First-principles data

crystal & space group & system & method & remark & result \\
\hline
(10$\bar{1}$0) C14 Mn$_2$Sc surface & P6$_3$/mmc & t$_{film}$ = 8.4 Å & DFT-PBEsol & doubtful & density of states N(E) averaged over approximately E$_F$ ± 0.2 eV 0.947 states/eV per atom \\
Bi2Pd & I4/mmm & - & DFT-PBEsol & - & density of states N(E) averaged over approximately E$_F$ ± 0.2 eV 0.425 states/eV per atom; Fermi-surface average of v$_F$ 8.484 10⁵ m/s \\
(0001) 4H-elemental silver surface & P6$_3$/mmc & t$_{film}$ = 12.1 Å & DFT-PBEsol & - & density of states N(E) averaged over approximately E$_F$ ± 0.2 eV 0.273 states/eV per atom \\
(11$\bar{2}$0) As$_2$BeGe surface & R3m & t$_{film}$ = 5.7 Å & DFT-r2SCAN & - & density of states N(E) averaged over approximately E$_F$ ± 0.2 eV 0.247 states/eV per atom \\
(110) rock salt lanthanum monotelluride surface & Fm$\bar{3}$m & t$_{film}$ = 9.0 Å & DFT-r2SCAN & doubtful & density of states N(E) averaged over approximately E$_F$ ± 0.2 eV 0.759 states/eV per atom \\
tantalum(IV) sulfide (TaS$_2$) & R$\bar{3}$m & sheet, number of layers: 3 & vdW-DF-cx & - & density of states N(E) averaged over approximately E$_F$ ± 0.2 eV 0.497 states/eV per atom \\
ScTe$_{10}$V & Amm2 & sheet, number of layers: 2 & DFT (LDA) & doubtful & density of states N(E) averaged over approximately E$_F$ ± 0.2 eV 0.404 states/eV per atom \\
(110) beta-nickel hydride surface & - & t$_{film}$ = 15.8 Å & revPBE & doubtful & density of states N(E) averaged over approximately E$_F$ ± 0.2 eV 0.549 states/eV per atom \\
(100) CoMoSi surface & Pnma & t$_{film}$ = 12.1 Å & revPBE & - & density of states N(E) averaged over approximately E$_F$ ± 0.2 eV 0.965 states/eV per atom \\
(010) GeMoSi$_3$W surface & Amm2 & t$_{film}$ = 6.8 Å & DFT (LDA) & - & density of states N(E) averaged over approximately E$_F$ ± 0.2 eV 0.749 states/eV per atom \\
ClV$_2$ & C222 & - & DFT (LDA) & - & density of states N(E) averaged over approximately E$_F$ ± 0.2 eV 1.051 states/eV per atom; Fermi-surface average of v$_F$ 2.285 10⁵ m/s \\
(100) Au$_2$Ca$_2$Pb surface & P4/mbm & t$_{film}$ = 4.0 Å & DFT (LDA) & doubtful & density of states N(E) averaged over approximately E$_F$ ± 0.2 eV 0.569 states/eV per atom \\
(100) CaGa surface & Cmcm & t$_{film}$ = 5.9 Å & DFT-PBEsol & - & density of states N(E) averaged over approximately E$_F$ ± 0.2 eV 0.425 states/eV per atom \\
(10$\bar{1}$0) CNTi$_2$ surface & R$\bar{3}$m & t$_{film}$ = 4.4 Å & r2SCAN+rVV10 & - & density of states N(E) averaged over approximately E$_F$ ± 0.2 eV 0.716 states/eV per atom \\
(11$\bar{2}$0) Hg$_2$Pr surface & P6/mmm & t$_{film}$ = 5.1 Å & DFT-PBE & not the ground state & density of states N(E) averaged over approximately E$_F$ ± 0.2 eV 2.505 states/eV per atom; spin polarisation near the Fermi level 55.95 %; maximum local spin moment 2.396 μ_B \\
platinum silicide (PtSi) & - & (100) film, ≈11-Å-thick layer & DFT-PBEsol & - & density of states N(E) averaged over approximately E$_F$ ± 0.2 eV 0.276 states/eV per atom \\